| Crystal | Method | Remark | Nearest-neighbour P_ads–Rh_surf distance [Å] | P–H bond length in the adsorbate [Å] |
|---|---|---|---|---|
| PH2 adsorbed on Rh(211) | rev-vdW-DF2 | some starts fell apart, so it may be short-lived | 2.26 | 1.42 |